Simulation summary

At the r2SCAN level, Ca2ZrO4 (Pbam) shows a density of 4.22 g/cm³, an energy above competing phases of -7 meV/atom and a cohesive energy of 6.53 eV/atom.
At the r2SCAN+rVV10 level, TiGeTe4 (P2/m) shows a density of 6.16 g/cm³, an energy above competing phases of 80 meV/atom, a cohesive energy of 3.53 eV/atom and a states at Fermi level of 0.50 per eV per atom.
At the r2SCAN level, Sc2InS (P6_3/mmc) shows a density of 4.69 g/cm³, an energy above competing phases of 14 meV/atom, a cohesive energy of 4.68 eV/atom and a states at Fermi level of 0.51 per eV per atom.
At the r2SCAN level, Pt2GeBi3 (Pm) shows a density of 12.26 g/cm³, an energy above competing phases of 45 meV/atom, a cohesive energy of 3.94 eV/atom and a states at Fermi level of 0.29 per eV per atom.
At the r2SCAN level, Ba2S3 (I4_1md) shows a density of 4.22 g/cm³, an energy above competing phases of 49 meV/atom and a cohesive energy of 4.50 eV/atom. When it is measured, the density is 4.13 g/cm³ (single crystal, X-ray density, X-ray diffraction).
According to r2SCAN+rVV10, YCu2ScTe4 (P2/m) has a density of 5.96 g/cm³, an energy above competing phases of 30 meV/atom and a cohesive energy of 4.31 eV/atom.
According to r2SCAN, SrIn2O4 (Pnma) has a density of 6.81 g/cm³, an energy above competing phases of -65 meV/atom and a cohesive energy of 4.81 eV/atom.
At the r2SCAN level, Hf3SnO8 (I-42m) shows a density of 9.70 g/cm³, an energy above competing phases of 69 meV/atom and a cohesive energy of 7.02 eV/atom.
According to r2SCAN, Th2Ge3 (Fmmm) (no spin) has a density of 9.29 g/cm³, a cohesive energy of 5.45 eV/atom and a states at Fermi level of 0.298 per eV per atom.
According to r2SCAN+rVV10, CaMn2F6 (P4_2/mnm) has a density of 3.54 g/cm³, an energy above competing phases of 40 meV/atom and a cohesive energy of 4.94 eV/atom.
According to r2SCAN, La2BiTe (I41/amd) has a density of 7.17 g/cm³, an energy above competing phases of -5 meV/atom, a cohesive energy of 4.70 eV/atom and a states at Fermi level of 0.48 per eV per atom.
According to rev-vdW-DF2, Bi2Te3-type In2Te3 has a density of 6.61 g/cm³, an energy above competing phases of 24 meV/atom and a states at Fermi level of 0.25 per eV per atom. Experiment gives In2Te3 (sphalerite, F-43m) a density of 5.8 g/cm³ (high-temperature form).
According to r2SCAN+rVV10, Sb4Se3S3 (P2_1/m) has a density of 5.16 g/cm³, an energy above competing phases of 1 meV/atom and a cohesive energy of 3.15 eV/atom.
According to r2SCAN, Ag16Cu8RuP7Se32 (P1) has a density of 5.75 g/cm³, an energy above competing phases of 36 meV/atom and a cohesive energy of 3.10 eV/atom.
According to r2SCAN+rVV10, AgGe3S8F48 (C2/m) has a density of 2.95 g/cm³, an energy above competing phases of 87 meV/atom and a cohesive energy of 3.33 eV/atom.
At the r2SCAN+rVV10 level, Sb2SiTe4 (R3m) shows a density of 6.11 g/cm³, an energy above competing phases of 111 meV/atom and a cohesive energy of 2.94 eV/atom.
According to r2SCAN, CaAgAsO4 (Pnma) has a density of 4.61 g/cm³, an energy above competing phases of 6 meV/atom and a cohesive energy of 4.57 eV/atom.
According to r2SCAN, BiInSe3 (R3m) has a density of 6.57 g/cm³, an energy above competing phases of 14 meV/atom and a cohesive energy of 3.00 eV/atom.
According to r2SCAN, BaMn2O3 (Immm) has a density of 5.85 g/cm³, an energy above competing phases of 18 meV/atom and a cohesive energy of 5.08 eV/atom.
At the r2SCAN level, Fe2Pt5 (C2/c) shows a density of 17.59 g/cm³, an energy above competing phases of 66 meV/atom, a cohesive energy of 5.63 eV/atom and a states at Fermi level of 0.68 per eV per atom.
At the r2SCAN level, Ni6GaTe2 (I4mm) shows a density of 8.68 g/cm³, an energy above competing phases of 52 meV/atom, a cohesive energy of 4.12 eV/atom and a states at Fermi level of 0.52 per eV per atom.
At the HSE06 level, La17LuSc6O36 (P1) shows a density of 5.77 g/cm³ and an energy above competing phases of 36 meV/atom.
According to r2SCAN+U, Sr2CoCrO6 (Cm) has a density of 5.53 g/cm³ and an energy above competing phases of 99 meV/atom.
According to r2SCAN, Y11Al20CrO48 (F222) has a density of 4.52 g/cm³.